Calculated properties

In4Rh2Hf5 [Pbam]
functional: r²SCAN
stiffness matrix element C44: 78.1 GPa
stiffness matrix element C55: 67.5 GPa
stiffness matrix element C66: 61.5 GPa

MgIr4B4 [P42/n]
functional: r²SCAN
stiffness matrix element C11: 255 GPa
stiffness matrix element C12: 187 GPa
stiffness matrix element C13: 213 GPa
stiffness matrix element C33: 409 GPa
stiffness matrix element C44: 69.3 GPa
stiffness matrix element C66: 109 GPa

ULi2Br6 [C2/m]
functional: r2SCAN+U
stiffness matrix element C46: -0.4 GPa

C4H8ClLiO2 [P212121]
functional: r2SCAN+rVV10
stiffness matrix element C11: 20.2 GPa
stiffness matrix element C12: 9.6 GPa
stiffness matrix element C13: 11.9 GPa
stiffness matrix element C22: 15.9 GPa
stiffness matrix element C23: 10.5 GPa
stiffness matrix element C33: 33.9 GPa

Bi4Ca4Sr3 [Immm]
functional: r2SCAN+rVV10
stiffness matrix element C44: 12.2 GPa
stiffness matrix element C55: 13.6 GPa
stiffness matrix element C66: 25.4 GPa

Pd4Ba3P4 [C2/m]
functional: r²SCAN
stiffness matrix element C11: 136 GPa
stiffness matrix element C12: 69.9 GPa
stiffness matrix element C13: 51.5 GPa
stiffness matrix element C22: 134 GPa
stiffness matrix element C23: 53.4 GPa
stiffness matrix element C33: 84.1 GPa

Ca4AsNTe [Cmcm]
functional: r2SCAN+rVV10
stiffness matrix element C11: 111 GPa
stiffness matrix element C12: 25.7 GPa
stiffness matrix element C13: 30.5 GPa
stiffness matrix element C22: 117 GPa
stiffness matrix element C23: 28.0 GPa
stiffness matrix element C33: 110 GPa

Tl3Ca7N2 [Cmmm]
functional: r²SCAN
stiffness matrix element C11: 84.9 GPa
stiffness matrix element C12: 26.5 GPa
stiffness matrix element C13: 32.6 GPa
stiffness matrix element C22: 67.7 GPa
stiffness matrix element C23: 35.6 GPa
stiffness matrix element C33: 86.6 GPa

C4H5LiO2 [C2/c]
functional: r2SCAN+rVV10
stiffness matrix element C44: 16.6 GPa
stiffness matrix element C55: 12.6 GPa
stiffness matrix element C66: 6.6 GPa
stiffness matrix element C15: 0.7 GPa
stiffness matrix element C25: 1.7 GPa
stiffness matrix element C35: 8.3 GPa

Mn6Ga29 [P-1]
functional: r²SCAN
stiffness matrix element C44: 54.4 GPa
stiffness matrix element C55: 51.7 GPa
stiffness matrix element C66: 53.7 GPa
stiffness matrix element C14: 2.3 GPa
stiffness matrix element C15: 0.0 GPa
stiffness matrix element C16: -0.2 GPa

defect chalcopyrite Ga2HgTe4
functional: r2SCAN+rVV10
stiffness matrix element C16: 0.0 GPa

Zn2Fe3 [P-1]
functional: r²SCAN
stiffness matrix element C44: 97.8 GPa
stiffness matrix element C55: 75.0 GPa
stiffness matrix element C66: 94.6 GPa
stiffness matrix element C14: 17.6 GPa
stiffness matrix element C15: 38.1 GPa
stiffness matrix element C16: -32.0 GPa